Task: estimate the GGA-PBEsol result for trigonal KAg3HgC6N6 in No. 149 (remark: doubtful: it relaxed to a cell whose proportions differ from the given one's by over 8%).
Answer: formation energy 0.4 eV per atom

Task: estimate the HSE result for rhombohedral ordered PbS0.25Se0.5Te0.25 in No. 160 (R3m order with 10% unlike pairs).
Answer: calculated band gap 0.7 eV